Si dangling bond (backed by two Si and one O) with added F near the interface of Al-doped HfO2/SiO2 on Si(001), 0.6 Å below the upper SiO2/Si(001) interface (interface 1), in the Si / r²SCAN (remark: one site in one model; the site was built around H, so may be tight; a lower structure may be missing; not checked against measurements) / binding energy (positive = bound) relative to interstitial F located 6.6 Å into the Si, with the Fermi level at the Si valence band maximum: 3.03 eV / binding energy relative to interstitial F at a depth of 6.6 Å in the Si (positive if bound) with the Fermi level at Si midgap: 3.49 eV / energy cost of moving the bound F to an interstitial site 6.6 Å into the Si when the Fermi level lies at the Si conduction band minimum (CBM): 3.53 eV
Al in Fm-3m, Cu-Ti pair (Cu on Al's site and Ti on Al's site), 108-site supercell, 4.03 Å apart, on lattice sites 3.99 Å apart, sharing 4 host neighbours / PBEsol on rescaled r2SCAN geometries (remark: the same calculation in r2SCAN missed its lab check on indium's pairs in Cu and Ag; may not be converged with the k-mesh) / E_bind (> 0 attractive, < 0 repulsive): 0.014 eV
W in Im-3m, dissolved Rh / RPBE on r2SCAN geometries (remark: the same calculation in r2SCAN missed its lab check on differences between solutes) / equilibrium vacancy-mechanism diffusion activation energy Q, measured from its lowest-energy site: 4.29 eV
tetragonal TiAlN2 in I41/amd, tetragonal, chlorine trapped by the titanium vacancy, Cl next to 6 N and 3 Ti and 1 Al, one Al atom moved from its own site to a site of Ti, including the vacancy's formation, Cl taken from HCl with release of H2, removed Ti referred to the pure element / r2SCAN+rVV10 on rescaled r2SCAN geometries (remark: not checked against measurements) / energy of solution ΔE_sol (ZPE not included): 8.90 eV / E_sol incl. r2SCAN ZPE: 8.92 eV
O vacancy in amorphous In–Ti–O with a cation ratio In:Ti of 5:1, averaged over 3 sites with 3 In and 1 Ti around the O site / HSE06 (remark: a learned potential made the glass; not checked against measurements; the RPA puts such levels lower in energy; single trapped electrons weren't searched, and may be lower in hybrids; leaves out sites that trap nothing; some of its traps are shallow in r2SCAN, and may ionise in a larger cell) / (0/2+) CTL below the CBM: -0.58 eV / thermodynamic transition level ε(+2/0) measured downwards from the CBM, after any downhill hop in each charge state: -0.69 eV / ε(+2/0) below the CBM, with both charge states at the same site: -0.24 eV
AlN (aluminium nitride), (Si_Al–V_N) defect complex, charge -1, spin 1/2, about Cs symmetry, nucleus: N with 4 Al at 1.88 to 2.00 Å, 2.0 Å from the atom with the most spin, mean of 2 alike / r2SCAN on HSE06 geometries (remark: in a test radical the isotropic part was over 25% off the all-electron value) / ¹⁴N isotropic hyperfine coupling constant: 18.9 MHz / nitrogen-14 anisotropic hyperfine parameter (A∥ − a)/2: 1.43 MHz
Ge(110)-Cl surface, neutral Ga atom on Ge's site, 1.36 nm² simulation cell / rev-vdW-DF2//r2SCAN+rVV10 (remark: r2SCAN+rVV10 missed its lab check; includes the strain of a crowded layer) / ΔE_seg from layer 6 to the surface layer, negative when the atom prefers the surface layer: -0.23 eV / segregation energy from the sixth atomic layer to the second atomic layer, negative if favourable: -0.14 eV / segregation energy from the sixth atomic layer to the third atomic layer, negative if favourable: -0.16 eV / ΔE(6→4), negative when favorable: -0.19 eV / segregation energy from the sixth layer to the top layer, with the top-layer site's Cl leaving as ½ Cl2 (negative if favorable): 0.98 eV
oxidative addition reaction PtCl2(CO) + HBr → PtHBrCl2(CO) in the gas phase / ωB97X-D3(BJ) / entropy of the singlet transition state relative to the separated reactants at 298 K and 1 bar: -145.1 J/(mol K) / zero-point energy correction to the activation enthalpy from separated reactants (singlet pathway): 1.6 kJ/mol
the gas-phase oxidative addition Rh(Me-amd)(CO)2 + HF → RhH(Me-amd)F(CO)2, Me-amd: N,N'-dimethylacetamidinate / transition-state theory with Eckart tunneling on PW6B95-D3(BJ)//ωB97X-D3(BJ) (remark: the same calculation in ωB97M-V missed its lab check on rates; may be far slower at low pressure) / log10(k∞/cm³ molecule⁻¹ s⁻¹) at 100 °C: -36.7 / log10(k∞/cm³ molecule⁻¹ s⁻¹) at 200 °C: -31.8 / log10(k∞/cm³ molecule⁻¹ s⁻¹) at 300 °C: -28.5 / log10(k∞/cm³ molecule⁻¹ s⁻¹) at 400 °C: -26.1
Si2H6* → SiH3SiH2* + H* on Si-terminated HfSi(210) (b < c < a) / harmonic transition-state theory on RPBE//rev-vdW-DF2 (remark: an adsorbate has partly split) / log10(kf/s⁻¹) at 200 °C: 8.8 / log10(kf/s⁻¹) at 300 °C: 9.6 / log10(kf/s⁻¹) at 400 °C: 10.2 / log10 of the reverse reaction rate per site in s⁻¹ at unit coverages and 300 °C: 8.1
cubic Co (cobalt metal) in Fm-3m, cubic, freestanding 1.1-nm-thick (110)-oriented thin film, conduction along [1-10] at 300 K, 9 atomic planes thick / PBEsol (remark: not checked against measurements; a lower magnetic state may have been missed) / Sharvin conductance per unit width: 19.5 G₀/nm / ballistic conductance per unit cross-sectional area: 1.37 ×10¹⁵ S/m² / ballistic conductance per area normalized to the bulk value: 0.823 / conductivity relative to bulk at the same constant relaxation time: 0.798 / ratio of majority-spin to total ballistic conductance: 42 %
Mo3Al in Pm-3n, dissolved W, rich limits set by the pure elements or spontaneous vacancies, ignoring other compounds / r²SCAN (remark: this method missed its lab check) / equilibrium activation energy for diffusion by the Mo vacancy mechanism, relative to its most stable site (Mo-rich limit): 6.89 eV / Q (V_Mo mechanism, equilibrium, Al-rich, from the most stable site): 6.55 eV
amorphous indium gallium oxide with an atomic In:Ga ratio of 1:5, O atom (bonded to 3 Ga; 3.78 Å from the defect) at an O vacancy holding two H (charge +2; as one H on metal and a hydroxyl; the missing O was bonded to 3 Ga; nearest metals Ga at 1.9 Å, Ga at 2.2 Å, Ga at 2.3 Å, In at 3.5 Å and Ga at 3.7 Å) / r²SCAN (remark: such values missed their lab check; a learned potential made the glass) / ¹⁷O NMR quadrupolar coupling parameter C_Q: 6.06 MHz / electric-field-gradient (EFG) asymmetry η: 0.24
Ge-Ge bond oxidation of Ge(GeH3)3-GeH3 (germanium cluster model) by H2O2 with HCl in aqueous solution, 3 more explicit waters, c(etchant) = 1 mol/L, etchant preassembled, oxidation in one step / ωB97M-V/SMD//B3LYP-D4 (remark: this method missed its lab check; probably too high, as this functional overestimates saddles with a long O-O bond) / GTS − G_reactants (separated reactants) for making 2 Ge-O bonds and breaking Ge-Ge and O-O, at 25 °C: 145.5 kJ/mol
Au (gold), (Ta_Au–V_Au) defect complex, most stable configuration on the diffusion path / r²SCAN (remark: the same calculation in PBEsol missed its lab check) / Ω_rel: -7.4 Å^3
gaseous GaH2(hmds), name: (bis(trimethylsilyl)amido)dihydridogallium / binary-encounter-Bethe (BEB) theory on G0W0 levels//ωB97X-D3(BJ) (remark: this method missed its lab check) / maximum total electron ionization cross section σ_max: 32.2 Å²
hexagonal wurtzite AlN with 2.08% anion-site As doping, relaxed lattice, Al48N47As simulation cell / r²SCAN (remark: the same calculation in r2SCAN+rVV10 missed its lab check) / high-frequency dielectric constant perpendicular to the c axis: 4.30 / ε∞,∥: 4.51
surface-hydroxylated anatase TiO2(001) (4.7 OH_t/nm²), Si atom (in Cl3Si; bonded to 3 Cl, and to O of the surface) of the adsorbed product of the step O-H* + SiCl4 → O-SiCl3* + HCl, θ = 0.78 nm⁻² / HSE06 ΔSCF on r2SCAN+rVV10 geometries (remark: not checked against measurements; the real surface's full reconstruction is left out; the product may have lower forms) / Si 2p3/2 BE shift from Si with 4 bonded Cl neighbors in SiCl4 vapor: -1.42 eV
reaction of the NH2O⁻ ion with SiH2(GeH3)-H (a cluster model of SiGe) in water that breaks the Si-H bond, associative attack at 1 molar etchant, with 3 more water molecules included explicitly / r2SCAN-D4/SMD//B3LYP-D4 (remark: this method missed its lab check) / G(reactant complex) − G(separated reactants) at 25 °C: 28.4 kJ/mol / Gibbs energy of the addition intermediate at 25 °C measured from the isolated reactants: 7.3 kJ/mol / Gibbs free energy of TS2 (Si–H bond cleavage with H transfer) relative to the separated reactants at 25 °C: 60.7 kJ/mol / G_rel of the product complex (25 °C, reference: infinitely separated reactants): -52.4 kJ/mol
interface-adjacent H interstitial at the coherent In0.5Ga0.5As/InP(001) heterointerface, 3.1 Å into the In0.5Ga0.5As layer from interface 1, coordination 1 As (q = +1) and 1 Ga (q = -1) / TASK (remark: one site in one model; one charge is only metastable; the same calculation in HSE06 missed its lab check) / trap energy ET − EV for the +1/0 transition, with respect to the In0.5Ga0.5As valence band: 1.08 eV
the reaction CHCHCHCHCCH2C* → CHCCHCHCCH2C* + H* on Ir(100) / rev-vdW-DF2 (remark: this method missed its lab check) / activation energy from the adsorbed reactant: 0.13 eV
hexagonal TaSi2 (tantalum disilicide) in P6222, hexagonal, freestanding 1.2-nm-thick (10-10)-oriented thin film, 17 atomic planes thick, silicon outermost on each side, initially 0.66 Å from the silicon plane beneath, conduction along [0001] at 300 K / r²SCAN (remark: not checked against measurements) / ballistic conductance per unit width for a Fermi level shift of -0.2 eV: 2.47 G₀/nm / ballistic conductance per unit width for a Fermi level shift of -0.1 eV: 4.36 G₀/nm / ballistic conductance per unit width for a Fermi level shift of +0.1 eV: 5.59 G₀/nm / ballistic conductance per unit width for a Fermi level shift of +0.2 eV: 4.94 G₀/nm
Si3H8* + F* ⟶ SiH3SiH2SiH2* + HF* over the Si-terminated tetragonal-phase WSi2(112) slab precovered with 14.5 F atoms per nm², periodic surface cell of 1.24 square nanometres / rev-vdW-DF2 (remark: the layer has a lower arrangement that the search missed; the surface itself rearranges; the layer rearranges into a lower form than its reference; may include a further rebuilding of the surface) / Si-H bond length in the transition state (breaking bond): 1.86 angstrom / d(H–F) at the transition state for the incipient bond: 1.24 angstrom / ν_imag of the transition state (magnitude, slab frozen): 956 cm-1 / net charge on the adsorbate at the saddle point (Bader partitioning): -0.16 e / ZPE correction to the forward barrier: -0.08 eV
A-type lanthanum sesquioxide, (Hf_La–Si_La) defect complex, defect charge of +2 / r²SCAN / Q_O (Bader, single atom at r = 0.9 Å from the defect centre): -1.53 e / Q_O (Bader, single atom at r = 2.1 Å from the defect centre): -1.55 e / avg. Bader charge (2 O sites, 2.5 Å from defect center): -1.37 e / O Bader charge averaged over 2 atoms of the type with the lower signed value among 2 types 2.9 Å from the defect center: -1.55 e / average Bader charge of 2 O atoms 2.9 Å from the defect center (higher-valued of 2 types at that distance): -1.41 e / avg. Bader charge (2 La sites, 3.2 Å from defect center): 2.10 e
amorphous InGaZnO_x (In/Ga/Zn molar ratio 1/2/1), O atom (neighbours Ga at 1.80 Å (which has 4 O), Zn at 1.91 Å (4 O), Ga at 1.97 Å (4 O); 2.47 Å from the defect) at interstitial H (charge -1; as H on metal; nearest metals Ga at 1.6 Å, Zn at 2.1 Å, In at 2.8 Å, Zn at 3.0 Å and Zn at 3.2 Å) / LAK ΔSCF on r2SCAN geometries (remark: not checked against measurements; a learned potential made the glass; usually not the lowest form at this charge; without the cell's charged background, about 0.2 eV higher per unit of positive charge) / ΔBE(O 1s) relative to the O mean in the defect-free film: -0.22 eV
monoclinic ZrO2 in P21/c, Ag on Zr's site, charge 0, spin 1/2, about C1 symmetry, nucleus: Zr with 7 O at 2.06 to 2.25 Å, 4.76 Å from the atom with the most spin / DD-PBE0 on HSE06 geometries (remark: a lower, rearranged state exists; the isotropic part lacks core polarization) / ⁹¹Zr anisotropic hyperfine coupling constant b (A∥ = a + 2b): -0.62 MHz
amorphous In-Ga-Zn oxide (In:Ga:Zn = 1:3:6), O atom (bonded to 4 Zn at 1.94 to 2.03 Å), defect-free, quenched sample 6 / LAK on r2SCAN geometries (remark: such values missed their lab check; a learned potential made the glass) / ¹⁷O NMR quadrupolar coupling parameter C_Q: -2.96 MHz
hydroxylated monoclinic HfO2(-111), with 2.3 terminal OH and 2.3 bridging OH per nm², N atom (in C12H30N4W; bonded to C and W) of reacted W(NtBu)2(NMe2)2 (turned into C12H31N4OW (with OH from the slab, on Hf and O)), coverage 0.57 per nm² / r2SCAN ΔSCF on r2SCAN+rVV10 geometries (remark: its lab check passed, but had no case like this; other products may be lower) / BE(N 1s) relative to E_vac of the surface prior to adsorption (single-line experimental calibration): 402.47 eV
surface reaction RuCl2(CO)3* → RuCl(CO)3* + Cl* on CsCl-type RuSi (110), Ru/Si-terminated, carrying 4.1 I per nm² beforehand, periodic surface cell of 0.97 square nanometres / optB88-vdW//rev-vdW-DF2 (remark: the same calculation in rev-vdW-DF2 missed its lab check on clean surfaces' barriers) / activation energy from the adsorbed reactant: 0.81 eV
Ge on Si's site with added H near the interface of nitrided SiO2 on the polar faces of 4H-SiC, Si-face 4H-SiC(0001)/nitrided SiO2 interface 1, 3.2 Å on the 4H-SiC side / HISS (remark: one site in one model; not checked against measurements) / binding energy with respect to atomic H (positive = exothermic binding), q = 0 → 0: -0.17 eV / H binding energy EB w.r.t. the free atom in the p-type limit (EF at the VBM of 4H-SiC, positive means bound): 2.42 eV / energy released on binding a free H atom with the Fermi level in the middle of the 4H-SiC band gap: 0.58 eV / Eb vs. free H atom (EF = Ec of 4H-SiC, > 0 if bound): 1.24 eV
amorphous InGaZnO_x (In/Ga/Zn molar ratio 1/4/1), Ga atom (neighbours O at 1.83, 1.83, 1.85 and 1.89 Å; nearest metal Zn at 2.96 Å), defect-free, melt-quenched sample 4 / LAK ΔSCF on r2SCAN geometries (remark: not checked against measurements; a learned potential made the glass) / ΔBE(Ga 2p) relative to the Ga mean in the defect-free film: -0.36 eV
GaSb (F-43m) with Se on 3.12% of the Sb sites (5.5×10²⁰ cm⁻³), periodic array of neutral dopants, at the undoped r2SCAN+rVV10 lattice, no spin-orbit coupling / LAK on r2SCAN geometries (remark: not checked against measurements) / energy of the L-point electron valley measured from the conduction-band edge, without doping: 0.126 eV / doping-induced shift of the L valley relative to the conduction band edge: 0.067 eV / position of the conduction band's Δ minimum (k = 0.81 ΓX) with respect to Ec before doping: 0.455 eV / doping-induced change in the Δ-valley energy (k = 0.81 ΓX) relative to the conduction band edge: 0.119 eV